DFT results

With transition-state theory on r²SCAN+rVV10 (no better than guessing on published processes), we obtain for the initial uptake of RuO4 after the inhibitor (dimethylamino)trimethylsilane (100 Pa; a full layer wherever it stays) on bare Ru(0001) versus methylated amorphous SiO2 (a model of SiOCH), with 2.8 Si-CH3 and 1.4 OH per nm² (precursor at 10 Pa) (remark: this method missed its lab check on sticking probabilities; first steps on ideal surfaces, not a film's selectivity; one patch of a glass that a learned potential made; the slab may have a lower form; this approach missed its lab check on selectivity; uptake on Ru(0001) may be too high; uptake on SiOCH is rough) a log10[uptake rate on Ru(0001) / uptake rate on SiOCH] at 150 °C of 12.6, a log10[uptake rate on Ru(0001) / uptake rate on SiOCH] at 250 °C of 11.0 and a log10[uptake rate on Ru(0001) / uptake rate on SiOCH] at 350 °C of 10.7.